Computed values

Calculations on Si: silicon with 3 Si removed, in charge state −1, structure 445951 with PBEsol yield an E − E_start of -0.26 eV.